According to PW6B95-D3(BJ)//ωB97X-D3(BJ), the product complex of the gas-phase abstraction Si(CH3)3(N(CH3)2) + F → Si(CH2)(CH3)2(N(CH3)2) + HF (doublet) (remark: not checked against measurements) has a 298 K enthalpy referenced to the isolated reactants of -184.8 kJ mol⁻¹.
According to PBE0-D3(BJ)//ωB97X-D3(BJ), the complex of Hf(CH3)F3 with In(CH3)2F formed when HfF4 and In(CH3)3 exchange ligands in the gas phase (singlet) (remark: not checked against measurements) has a 298 K enthalpy referenced to the isolated reactants of -65.7 kJ mol⁻¹.
According to r²SCAN-D4//ωB97X-D3(BJ) (ωB97X-V for some structures), the reactant complex of the gas-phase ligand exchange MoO2(acac)2 + AlCl3 → MoO2(acac)Cl + Al(acac)Cl2 (singlet; acac: acetylacetonate) (remark: not checked against measurements) has a 298 K enthalpy referenced to the isolated reactants of -187.1 kJ mol⁻¹.
According to ωB97M-V//ωB97X-D3(BJ), the reactant complex (RC) of the protolysis Ta(CH3)2Cl2I(g) + HI(g) → Ta(CH3)Cl2I2(g) + CH4(g) (singlet) (remark: not checked against measurements) has a 298 K enthalpy referenced to the isolated reactants of -9.0 kJ mol⁻¹.
According to PW6B95-D3(BJ)//ωB97X-D3(BJ), the reactant complex of the gas-phase ligand exchange CuCl + Si(CH3)3(N(CH3)2) → Cu(N(CH3)2) + SiCl(CH3)3 (singlet) (remark: not checked against measurements) has a 298 K enthalpy referenced to the isolated reactants of -166.5 kJ mol⁻¹.
At the ωB97M-V//ωB97X-D3(BJ) level, the reactant complex of the gas-phase abstraction Ti(N(CH3)2)2Cl2 + Cl → Ti(CH3NCH2)(N(CH3)2)Cl2 + HCl (doublet) (remark: not checked against measurements) shows a 298 K enthalpy referenced to the isolated reactants of -157.0 kJ mol⁻¹.
At the PW6B95-D3(BJ)//ωB97X-D3(BJ) level, an intermediate of the gas-phase ligand exchange Hf(CH3)Cl3 + Al(CH3)3 → Hf(CH3)2Cl2 + Al(CH3)2Cl (singlet, with both the old and the new bonds) (remark: not checked against measurements) shows a 298 K enthalpy referenced to the isolated reactants of -67.6 kJ mol⁻¹.
At the PW6B95-D3(BJ)//ωB97X-D3(BJ) level, the reactant complex of the gas-phase protolysis Hf(N(CH3)2)3Cp + HCOOH → Hf(N(CH3)2)2(HCOO)Cp + HN(CH3)2 (singlet) (remark: not checked against measurements) shows a 298 K enthalpy referenced to the isolated reactants of -50.5 kJ mol⁻¹.